Simulation summary

The reaction [C6H4N3]* + RuO4 → [C6H4N3]O2RuO2* at a full inhibitor layer of benzotriazole (bound by benzotriazole + OH* → C6H4N3* + H2O; 2.1 per nm²), less one molecule per cell, on amorphous SiO2 with 4.1 OH per nm² (1.45 nm² cell, gas at 10 Pa) was studied in transition-state theory on optB88-vdW//r2SCAN+rVV10 (remark: not checked against measurements; a higher saddle may lie on the way; an unconfirmed saddle; one patch of a glass that a learned potential made; the product can fall back, so it assumes a further step that takes 1 s; the reference layer relaxed to a lower form; the slab has a lower form; with estimated vibrations), where its log10 of the net rate per site in s⁻¹ at 150 °C, ignoring competing reactions equals -4.9, its log10 of the net rate per site in s⁻¹ at 250 °C, ignoring competing reactions equals -6.3 and its log10 of the net rate per site in s⁻¹ at 350 °C, ignoring competing reactions equals -7.2.

Within transition-state theory on HSE06-D3(BJ)//r2SCAN+rVV10, the reaction [C6H4N3]* + HfCp(NMe2)3 → NMe2* + [C6H4N3]Hf(C5H5)(NMe2)2 (HfCp(NMe2)3 = (cyclopentadienyl)tris(dimethylamido)hafnium) at a full inhibitor layer of benzotriazole (bound by benzotriazole + NH2* → C6H4N3* + NH3; 3.4 per nm²) on amorphous Si3N4 surface with 4.3 NH2 nm⁻² and 4.3 NH nm⁻² (in-plane cell area 1.16 nm², pressure of the gas 10 Pa) (remark: not checked against measurements; from a constrained structure, not a true saddle; its edge-sharing tetrahedra may be unusually reactive; one patch of a glass that a learned potential made; the final products' energy is unknown; the slab has a lower form; with estimated vibrations) is found to have a log10 of the net rate per site in s⁻¹ at 150 °C, ignoring competing reactions of -59.7, a log10 of the net rate per site in s⁻¹ at 250 °C, ignoring competing reactions of -49.1 and a log10 of the net rate per site in s⁻¹ at 350 °C, ignoring competing reactions of -41.9.